First-principles data

Calculations on Ca4OF6 (space group P42/nmc) with r2SCAN yield a lattice thermal conductivity along a at 300 K by the Boltzmann equation in r2SCAN of 5.83 W/(m K), a lattice thermal conductivity along b at 300 K by the Boltzmann equation in r2SCAN of 5.83 W/(m K), a lattice thermal conductivity along c at 300 K by the Boltzmann equation in r2SCAN of 5.69 W/(m K), a free path beyond which half of the heat is carried at 300 K by the Boltzmann equation in r2SCAN of 19.4 nm, a mean lattice thermal conductivity with one isotope of each element at 300 K by the Boltzmann equation in r2SCAN of 5.82 W/(m K) and a share of the heat-carrying phonons' scattering that is by four-phonon collisions at 300 K by the Boltzmann equation in r2SCAN of 8.8 %.